Simulation summary

* non-crystalline Ga-Zn oxide of metal composition Ga:Zn = 1:5, O atom (bonded to 1 Ga and 2 Zn; 2.83 Å from the defect) at an O vacancy holding one H (charge -1; as H on metal; the missing O was bonded to 4 Zn; nearest metals Zn at 1.9 Å, Zn at 2.0 Å, Zn at 2.1 Å, Zn at 2.2 Å and Zn at 3.4 Å): LAK on r2SCAN geometries (remark: such values missed their lab check; a learned potential made the glass; it may ionize in a larger cell; metals trap two of the electrons, and in HSE06 such forms are almost never as stable as charge +1) nuclear quadrupole coupling constant C_Q of ¹⁷O 4.06 MHz
* intact Si–O bond near the interface between Al2O3 and 4H-SiC(0001), 0.0 Å into the amorphous Al2O3 from interface 1, the Si face, (0001), of 4H-SiC against Al2O3, total charge 0, reaction: Si-O + H2 → Si-H + H-O: r2SCAN+rVV10 (remark: one path at one site in one model; not checked against measurements) forward reaction barrier 2.44 eV, activation energy of the reverse reaction 1.16 eV, reaction energy ΔE_r (E_FS − E_IS) 1.27 eV
* α-cristobalite SiO2(101) surface with a single-silanol density of 4.9 nm⁻², reaction O-Hf(C5H5)(NMe2)2* + N2H4 → O-Hf(C5H5)(NMe2)(NHNH2)* + HNMe2 (co-reactant's ligand exchange; following O-H* + HfCp(NMe2)3 → O-Hf(C5H5)(NMe2)2* + HNMe2; the grafted Hf is bonded to one O of the surface), surface cell area 1.63 nm²: HSE06-D3(BJ)//r2SCAN+rVV10 (remark: r2SCAN+rVV10 missed its lab check on barriers; a lower path may exist) E_a from the adsorbed state 1.42 eV, E_TS relative to separated reactants 0.54 eV, reverse activation energy from the adsorbed products 1.07 eV
* rutile (O2Ti), Os substitutional on Ti, charge +1, spin 3/2, about D2h symmetry, nucleus: Ti with 6 O at 1.93 to 2.00 Å, 3.59 Å from the atom with the most spin, mean of 4 alike: DD-PBE0 on HSE06 geometries (remark: not checked against measurements) C_Q(⁴⁷Ti) -19.0 MHz
* substitutional Nb at the Mo site 1.2 Å below the Si-terminated (10-11) surface of hexagonal MoSi2: BEEF-vdW on rescaled rev-vdW-DF2 geometries (remark: the same calculation in rev-vdW-DF2 missed its lab check on pure metals) E_sub (Nb replacing Mo, solid Nb and Mo as references) -0.10 eV, energy of segregation from the corresponding site 4.6 Å deep to this site (negative if favorable) 0.04 eV
* amorphous In-Ga-Zn oxide (In:Ga:Zn = 3:2:1), Ga atom (with a share of the trapped electrons; neighbours O at 1.87, 1.91 and 1.98 Å; nearest metal In at 2.68 Å; 1.53 Å from the defect) at an O vacancy (charge 0; the missing O was bonded to 2 In, 1 Ga and 1 Zn; nearest metals Ga at 1.5 Å, In at 2.1 Å, In at 2.6 Å, Zn at 2.9 Å and Zn at 3.0 Å): HSE06 on r2SCAN geometries (remark: such values missed their lab check; a learned potential made the glass) ⁷¹Ga quadrupolar coupling constant C_Q 22.0 MHz, quadrupolar asymmetry 0.49
* O vacancy in the near-interface region of crystalline monoclinic HfO2(001) on amorphous SiO2, 0.6 Å into the a-SiO2 from interface 1: DFT-r2SCAN (remark: one site in one model; a metastable level in HSE06; the same calculation in HSE06 missed its lab check) Fermi level above the monoclinic HfO2 VBM at which charge states +2 and +1 have equal formation energy 4.06 eV, Fermi level above the monoclinic HfO2 VBM at which charge states +1 and 0 have equal formation energy 2.63 eV
* theta-Al2O3 (C2/m, No. 12), interstitial Ta, in the lowest-energy configuration along its migration path: DD-r2SCAN (remark: a rival form or path lies close; the supercell may bias an open shell's anisotropy; not checked against measurements) lowest principal value of the defect elastic dipole, q = +2, Fermi energy at the valence-band maximum (expansion positive) 24.3 eV, elastic dipole tensor, middle principal component, q = +2, E_F at VBM, positive if the defect expands the lattice 29.5 eV, largest principal elastic dipole component, q = +2, Fermi level referenced to and set at the VBM (positive sign for lattice dilation) 38.6 eV